[r2SCAN+rVV10] PtCOCl2 (P4_2/m): in-plane electron effective mass m*_ab = 9.7 m_0, c-axis electron effective mass = 5.8 m_0
[DFT-r2SCAN] Ba2V4Te3O18 (C2/c): bulk/shear modulus ratio = 1.60, v_l = 3.78 km/s, sound velocity v_T (shear mode) = 2.21 km/s, v_m = 2.45 km/s, Debye temp. = 294 K, minimum lattice thermal conductivity = 0.74 W/mK
[DFT-r2SCAN] CePtSn (Pnma): optical dielectric constant (real part, 633 nm) = 3.0, ε″(633 nm) = 17
[DFT-r2SCAN] rhodium(III) sulfide (Rh2S3) (R-3c): pressure derivative of the band gap = -1.1 meV/GPa, calculated V(dE_g/dV) = 0.17 eV, calculated direct band gap deformation potential ∂E_g,dir/∂ln V = 0.35 eV, bulk modulus = 153 GPa